First-principles data

ZrTi3Si4 (Pm), -1% biaxial strain in the (001) plane; DFT-PBE; near-Fermi-level density of states (DOS, window half-width ≈ 0.2 eV) 0.319 states/eV per atom